DFT results

Calculations on tantalum(V) oxide [Pbam] with LDA yield an energy difference ΔE with respect to the Pmm2 phase of 113.7 meV/atom.